Calculated properties

compound, symmetry, case, functional, result
Si7C, No. 8, "B atom occupying a C lattice site (site 1 of 2), 25% B-doped", optB88-vdW, DOS within ~0.4 eV of EF 0.109 states/eV per atom
Ba3CaIr2O9, No. 164, -, DFT-LDA, DOS within ~0.4 eV of EF 0.634 states/eV per atom; highest spin magnetic moment among all atomic sites 0.001 μ_B